AlTiN2 in I4_1/amd, tetragonal, argon trapped by the titanium vacancy, Ar next to 6 N and 7 Ti and 5 Al, one Al atom moved from its own site to a site of Ti, including the vacancy's formation, Ar taken from Ar gas, removed Ti referred to the pure element | r²SCAN+rVV10 on rescaled r²SCAN geometries (remark: not checked against measurements) | energy of solution ΔE_sol (ZPE not included) 10.93 eV | heat of solution with the ZPE correction calculated in r2SCAN 10.99 eV
clean InN (11-20) facet, reaction C3H8(g) → CH(CH3)2* + H* (dissociative adsorption; CH(CH3)2 goes to the In atom and H to the N atom) at two bonded surface atoms (bare In and bare N), surface cell area 1.40 nm² | r²SCAN+rVV10 | zero-point vibrational energy (ZPVE) correction to the adsorption energy of the reactant before it reacts 0.02 eV